Calculated properties

Compound & Case & Functional & Remark & Result \\
\hline
α-cristobalite SiO$_2$(101) with a single-silanol density of 4.9 nm⁻² & band of the Si-O stretch of OH bonded to Si (mixed with the bend of OH bonded to Si; motion of the slab's own bonds; the lower in wavenumber of 2 such; one mode per cell) at the reacting site after the step O-H* + HfCp2Cl2 → O-Hf(C5H5)2Cl* + HCl, 1.6 nm² cell & r2SCAN+rVV10 & the product may have lower forms & mean length of the stretching bonds 1.626 Å; Cartesian force constant between the bond's two atoms (along the bond) 26.8 eV/Å²; share of the named motion in the band 43 % \\
β-Si$_3$N$_4$(0001) with 6.0 NH$_2$/nm² and 6.0 NH/nm² & band of the O-C stretch of CH3 bonded to O (2 modes per cell) at the reacting site after the step N-H* + SiPh(OMe)3 → N-SiPh(OMe)2* + MeOH, 1.5 nm² cell & rev-vdW-DF2 & the product may have lower forms & mean length of the stretching bonds 1.430 Å \\